compound; space group; theory; calculated smallest valence-to-conduction band gap at the same k-point [eV]
PbCdSSe; P63mc; WC; 1.104